We ran ωB97X-D3(BJ) on the abstraction reaction BCl3 + GeH3 → BCl2 + GeH3Cl in the gas phase and found that its length of the newly formed Ge–Cl bond in the second product is 2.15 Å, its Mayer's bond order for the new germanium-chlorine bond in the second-listed product is 1.01 and its Hirshfeld atomic charge of Ge in the second reaction product is 0.33 e.